First-principles data

Crystal	Case	Method	Remark	Br 3d5/2 XPS chemical shift referenced to the Br atom bonded to Hf in the free HfBr4 molecule [eV]
amorphous SiO2 bearing 2.1 trimethylsiloxy (OSiMe3) groups and 2.1 OH per nm²	Br atom (bonded to Hf; Br-Hf 2.56 Å; one of 2 alike) of intact adsorbed HfBr4, at a coverage of 0.69/nm²	HSE06 ΔSCF on r2SCAN+rVV10 geometries	not checked against measurements; one small patch, and a learned potential made the glass; the surface is metastable, as it has a lower form	-2.81